Computed values

RPBE on rescaled rev-vdW-DF2 geometries run on Rh_Ni in NiAl(110) (Al/Ni-terminated, site depth 4.2 Å) (remark: the same calculation in rev-vdW-DF2 missed its lab check on pure metals) finished: substitution energy (Rh taken from solid Rh, Ni returned to ferromagnetic solid Ni) = -0.67 eV
r2SCAN+rVV10 on rescaled rev-vdW-DF2 geometries run on RuAl(100) slab with one Br atom substituted at the Ru site 1.3 Å below its Al-terminated surface (remark: the same calculation in rev-vdW-DF2 missed its lab check on pure metals; metastable, as the impurity lies over 1 eV lower away from the site) finished: substitution energy (Br taken from gaseous HBr minus ½ H2, Ru returned to solid Ru) = 4.68 eV, segregation energy (from the like site 4.3 Å deep, negative if this site is favored) = 0.78 eV
BEEF-vdW on rescaled rev-vdW-DF2 geometries run on B in place of one Mo atom 1.1 Å below the Si-terminated tetragonal MoSi2(112) surface, B relaxes off the site (remark: the same calculation in rev-vdW-DF2 missed its lab check on pure metals; metastable, as a structure with a displaced host atom lies lower) finished: substitution energy (B taken from gaseous BH3 minus 3/2 H2, Mo returned to solid Mo) = 3.12 eV
BEEF-vdW on rescaled rev-vdW-DF2 geometries run on single antimony atom substituted into the rhodium lattice 1.8 Å beneath the (100) face (remark: the same calculation in rev-vdW-DF2 missed its lab check on pure metals) finished: substitution energy (Sb taken from gaseous SbH3 minus 3/2 H2, Rh returned to solid Rh) = -1.94 eV, segregation energy (from the like site 3.7 Å deep, negative if this site is favored) = -0.18 eV
BEEF-vdW on rescaled rev-vdW-DF2 geometries run on ruthenium substituted for one silicon atom 2.6 Å beneath the silicon-terminated (011) surface of RhSi with the MnP-type structure, c > a > b cell setting (remark: the same calculation in rev-vdW-DF2 missed its lab check on pure metals) finished: substitution energy (Ru taken from solid Ru, Si returned to solid Si) = 3.51 eV, segregation energy (from the like site 4.2 Å deep, negative if this site is favored) = -0.29 eV
rev-vdW-DF2 run on substitutional Zn at the Co site 4.3 Å below the Co/Si-terminated CoSi(100) surface (remark: this method missed its lab check on pure metals; the clean slab may be magnetic) finished: substitution energy (Zn taken from solid Zn, Co returned to ferromagnetic solid Co) = 2.05 eV
rev-vdW-DF2 run on ferromagnetic Ni(111) with one Ni atom at a depth of 2.0 Å replaced by S (remark: this method missed its lab check on pure metals) finished: substitution energy (S taken from gaseous H2S minus H2, Ni returned to ferromagnetic solid Ni) = 0.32 eV, segregation energy (from the like site 4.0 Å deep, negative if this site is favored) = 0.03 eV
rev-vdW-DF2 run on B in place of one Ta atom 3.7 Å below the N-terminated ε-TaN(10-11) surface, B relaxes off the site (remark: this method missed its lab check on pure metals) finished: substitution energy (B taken from gaseous BH3 minus 3/2 H2, Ta returned to solid Ta) = 3.56 eV
r2SCAN+rVV10 on rescaled rev-vdW-DF2 geometries run on Sb in place of one Rh atom 2.3 Å below the Al/Rh-terminated RhAl(110) surface (remark: the same calculation in rev-vdW-DF2 missed its lab check on pure metals; metastable, as a structure with a displaced host atom lies over 1 eV lower) finished: substitution energy (Sb taken from gaseous SbH3 minus 3/2 H2, Rh returned to solid Rh) = 2.79 eV, segregation energy (from the like site 4.3 Å deep, negative if this site is favored) = -1.25 eV
r2SCAN+rVV10 on rescaled rev-vdW-DF2 geometries run on I in place of one Ta atom in the top plane of the Ta(110) surface, I relaxes off the site (remark: the same calculation in rev-vdW-DF2 missed its lab check on pure metals) finished: substitution energy (I taken from gaseous HI minus ½ H2, Ta returned to solid Ta) = -1.77 eV, segregation energy (from the like site 4.6 Å deep, negative if this site is favored) = -3.56 eV
BEEF-vdW on rescaled rev-vdW-DF2 geometries run on Ga_Si in NiSi(111) (Ni/Si-terminated, site depth 0.3 Å), c > a > b cell setting (remark: the same calculation in rev-vdW-DF2 missed its lab check on pure metals) finished: substitution energy (Ga taken from gaseous GaH3 minus 3/2 H2, Si returned to solid Si) = -1.60 eV, segregation energy (from the like site 4.9 Å deep, negative if this site is favored) = -0.48 eV
RPBE on rescaled rev-vdW-DF2 geometries run on single Ru-for-W substitution in the uppermost atomic plane of W(110) (remark: the same calculation in rev-vdW-DF2 missed its lab check on pure metals) finished: substitution energy (Ru taken from solid Ru, W returned to solid W) = -0.17 eV, segregation energy (from the like site 4.4 Å deep, negative if this site is favored) = -0.93 eV
BEEF-vdW on rescaled rev-vdW-DF2 geometries run on single Cu_Ir defect on a site 2.2 Å under the stepped (211) surface of Ir (remark: the same calculation in rev-vdW-DF2 missed its lab check on pure metals) finished: substitution energy (Cu taken from solid Cu, Ir returned to solid Ir) = 0.10 eV, segregation energy (from the like site 4.6 Å deep, negative if this site is favored) = -0.45 eV
BEEF-vdW on rescaled rev-vdW-DF2 geometries run on Cu_Ir in IrAl(110) (Al/Ir-terminated, site depth 0.3 Å) (remark: the same calculation in rev-vdW-DF2 missed its lab check on pure metals) finished: substitution energy (Cu taken from solid Cu, Ir returned to solid Ir) = 0.77 eV, segregation energy (from the like site 4.4 Å deep, negative if this site is favored) = -0.77 eV
r2SCAN+rVV10 on rescaled rev-vdW-DF2 geometries run on Ru-substituted NbSi2(10-12) (Si-terminated, one Si → Ru, site depth 0.4 Å) (remark: the same calculation in rev-vdW-DF2 missed its lab check on pure metals) finished: substitution energy (Ru taken from solid Ru, Si returned to solid Si) = 1.58 eV, segregation energy (from the like site 4.1 Å deep, negative if this site is favored) = -0.38 eV
r2SCAN+rVV10 on rescaled rev-vdW-DF2 geometries run on single Ru_Si defect 4.4 Å beneath the Si-terminated (111) surface of C54-TiSi2, unit cell with a < b < c (remark: the same calculation in rev-vdW-DF2 missed its lab check on pure metals; the clean surface is partly reconstructed) finished: substitution energy (Ru taken from solid Ru, Si returned to solid Si) = 1.05 eV
r2SCAN+rVV10 on rescaled rev-vdW-DF2 geometries run on C_Ru in RuSi(110) (CsCl type, Ru/Si termination, depth 4.2 Å), off-site relaxation of C (remark: the same calculation in rev-vdW-DF2 missed its lab check on pure metals) finished: substitution energy (C taken from gaseous CH4 minus 2 H2, Ru returned to solid Ru) = 5.53 eV
BEEF-vdW on rescaled rev-vdW-DF2 geometries run on Ni-terminated δ-Ni2Si(100) with Ru substituted for one first-layer Ni atom, c > a > b cell setting (remark: the same calculation in rev-vdW-DF2 missed its lab check on pure metals; the clean slab may be magnetic) finished: substitution energy (Ru taken from solid Ru, Ni returned to ferromagnetic solid Ni) = 0.67 eV
r²SCAN run on amorphous Pd78Cu6Si16 with one Pd atom replaced by Au, site-averaged (remark: not checked against measurements; a learned potential made the glass) finished: substitution energy (against bulk Au and bulk Pd) = 0.31 eV
r2SCAN+rVV10 on rescaled rev-vdW-DF2 geometries run on Ta_Sc in Al3Sc(111) (Al/Sc-terminated, site depth 0.2 Å) (remark: the same calculation in rev-vdW-DF2 missed its lab check on pure metals) finished: substitution energy (Ta taken from solid Ta, Sc returned to solid Sc) = 0.50 eV, segregation energy (from the like site 4.9 Å deep, negative if this site is favored) = -0.37 eV
BEEF-vdW on rescaled rev-vdW-DF2 geometries run on Ta in place of one Ru atom in the top plane of the Ru(0001) surface (remark: the same calculation in rev-vdW-DF2 missed its lab check on pure metals) finished: substitution energy (Ta taken from solid Ta, Ru returned to solid Ru) = -0.88 eV, segregation energy (from the like site 4.2 Å deep, negative if this site is favored) = -0.20 eV
RPBE on rescaled rev-vdW-DF2 geometries run on single Mg-for-Ti substitution 1.3 Å under the Al-terminated (110) face of γ-phase TiAl, indexed on the four-atom unit cell (remark: the same calculation in rev-vdW-DF2 missed its lab check on pure metals) finished: substitution energy (Mg taken from solid Mg, Ti returned to solid Ti) = 0.68 eV, segregation energy (from the like site 4.2 Å deep, negative if this site is favored) = -0.13 eV
r2SCAN+rVV10 on rescaled rev-vdW-DF2 geometries run on ZrSi2(021) slab with one Ge atom substituted at the Zr site 1.1 Å below its Si-terminated surface, axes c < a < b, Ge relaxes off the site (remark: the same calculation in rev-vdW-DF2 missed its lab check on pure metals; metastable, as a structure with a displaced host atom lies lower) finished: substitution energy (Ge taken from solid Ge, Zr returned to solid Zr) = 3.78 eV
r2SCAN+rVV10 on rescaled rev-vdW-DF2 geometries run on Sn in place of one Co atom 4.1 Å below the Al/Co-terminated CoAl(110) surface (remark: the same calculation in rev-vdW-DF2 missed its lab check on pure metals; the slab may have a lower magnetic state) finished: substitution energy (Sn taken from solid α-Sn, Co returned to ferromagnetic solid Co) = 4.23 eV